Calculated properties

Crystal & Functional & Remark & Result \\
\hline
gas-phase reaction SbH2(NEtMe) → SbH3 + MeN=CHMe & r2SCAN-D4//PBE0-D3(BJ) & not checked against measurements & ΔH‡ (298 K), one step 238.8 kJ/mol \\
the gas-phase reaction BiH3 + H2O → BiH2(OH) + H2 & PBE0-D3(BJ) & not checked against measurements; the barrier from the reactants' complex may be much higher & one-step enthalpic barrier at 298 K, measured from the isolated reactants 146.0 kJ/mol; Eyring activation entropy of one step at 298 K and 1 bar, with separated reactants as reference -130 J/(mol K) \\
gas-phase reaction BMe2(NMe2) → BHMe2 + MeN=CH2 & PBE0-D3(BJ) & not checked against measurements & ΔH‡ (298 K), one step 247.2 kJ/mol; activation entropy ΔS‡ at T = 298 K and p = 1 bar for a single step -7 J/(mol K) \\
the gas-phase reaction AsH2(iPr) → AsH + C3H8 & ωB97M(2)//ωB97M-V & not checked against measurements; the products need a change of spin & ΔH‡ (298 K), one step 201.5 kJ/mol \\